Mg<sub>4</sub>IrPd<sub>3</sub> (P4/mmm, #123)
functional: r2SCAN
perceptual lightness L*: 84
colour parameter a*: 0.00
CIELAB yellow-blue coordinate b*: 4
CIE 1976 a,b chroma: 4

Ca<sub>2</sub>PdPt<sub>3</sub>Al<sub>4</sub> (P-4m2, #115)
functional: r2SCAN
free-carrier plasma frequency: 4.54 eV
√⟨v_F²⟩: 5.83 ×10⁵ m/s
ρ·λ: 14.9 ×10⁻¹⁶ Ω m²
ħω_p,min: 3.72 eV
maximum plasma frequency: 4.90 eV
resistivity × MFP along the best axis: 12.4 ×10⁻¹⁶ Ω m²

Mo3AuN (molybdenum gold nitride) (Pm-3m)
functional: r2SCAN
wavelength of the dip in reflectivity: 460 nm
dip reflectivity R<sub>dip</sub>: 55 %

Ni<sub>6</sub>CuAl<sub>5</sub> (Immm, #71)
functional: r2SCAN
450 nm reflectance: 36 %
550 nm reflectance: 43 %
633 nm reflectance: 48 %
650 nm reflectance: 50 %

SrMgGe<sub>2</sub> (Pnma, #62)
functional: r2SCAN
maximum ρλ over the transport axes: 93.1 ×10⁻¹⁶ Ω m²

MgMo<sub>2</sub>Ir<sub>3</sub> (P4/mmm, #123)
functional: r2SCAN
principal EFG component V<sub>zz</sub> at the Mg site: -0.04 ×10²¹ V/m²
principal EFG component V<sub>zz</sub> at the Mo site: 1.03 ×10²¹ V/m²
η of the EFG at Mo: 0.00
Mo quadrupolar coupling constant C<sub>Q</sub> (absolute value): 0.550 MHz
highest-frequency Mo NQR line: 0.165 MHz

AgIrCl6 (silver iridium chloride) (C2)
functional: r2SCAN+rVV10
average Bader charge of Ag: 0.82 e
average Bader charge of Ir: 1.24 e
average Bader charge of Cl: -0.34 e

CaCu<sub>4</sub>Ag<sub>8</sub> (I4/mmm, #139)
functional: r2SCAN
Cu quadrupolar coupling constant C<sub>Q</sub> (absolute value): 14.5 MHz
highest-frequency Cu NQR line: 8.24 MHz

Ca2Rh2Sn (C2/c)
functional: r2SCAN
maximum ρλ over the transport axes: 51.9 ×10⁻¹⁶ Ω m²

Cu<sub>6</sub>GaO<sub>8</sub> (Fm-3m, #225)
functional: r2SCAN
net magnetic moment μ: 0.07 μB per atom

ErAl<sub>3</sub> (R-3m, #166)
functional: r2SCAN
hyperbolic spectral bandwidth Δ(ħω): 0.00 eV
mean imaginary part of the interband dielectric function from 800 to 2500 nm: 42

LaAu<sub>2</sub>GaAl (I-4m2, #119)
functional: r2SCAN
450 nm reflectance: 49 %
550 nm reflectance: 56 %
633 nm reflectance: 60 %
650 nm reflectance: 59 %

CaEuPd4Tl2 (P-6m2)
functional: r2SCAN
net magnetic moment μ: 0.88 μB per atom

SrNbIr<sub>2</sub>Al (I-4m2, #119)
functional: r2SCAN
interband ε<sub>2</sub> at 0.5 eV: 45
interband ε<sub>2</sub> at 0.75 eV: 40
interband ε<sub>2</sub> at 1 eV: 26
interband ε<sub>2</sub> at 1.25 eV: 22
interband ε<sub>2</sub> at 1.5 eV: 16
interband ε<sub>2</sub> at 2 eV: 19

LuPtAl (Pnma)
functional: r2SCAN
occupation n_3p per Al atom: 2.3
mean energy of the filled aluminum 3p states measured from the Fermi level: -3.39 eV

KMn<sub>2</sub>O(HPO<sub>4</sub>)(PO<sub>4</sub>) (P2<sub>1</sub>/m, #11)
functional: r2SCAN+U
m<sub>e</sub>*: 1.90 m0